Computed values

Calculations on antisite Ga on the N sublattice in wurtzite gallium(III) nitride [P6$_{3}$mc] (charge +1, spin 3/2, about C3v symmetry, nucleus: Ga with 4 Ga at 2.33 to 2.34 Å, part of the defect and with the most spin) with HSE06 yield an e²qQ/h for ⁶⁹Ga of -0.72 MHz, a N↑ − N↓ in the atom's Voronoi cell of 1.085 electrons, a local p-channel spin population (PAW-sphere projection) of 0.749 electrons and a d-projected spin magnetization within the atom's PAW sphere of 0.008 electrons.
With HSE06, we obtain for a complex of an O self-interstitial and an O self-interstitial in monoclinic gallia (charge +1, spin 1/2, about C1 symmetry, nucleus: Ga with 4 O at 1.79 to 2.03 Å, 2.41 Å from the atom with the most spin) (remark: this charge is never the stable one) an e²qQ/h for ⁶⁹Ga of 72.5 MHz, an EFG asymmetry parameter η of 0.20, a N↑ − N↓ in the atom's Voronoi cell of -0.002 electrons, a spin-up minus spin-down s occupation in the atom's PAW sphere of -0.001 electrons and a local p-channel spin population (PAW-sphere projection) of -0.002 electrons.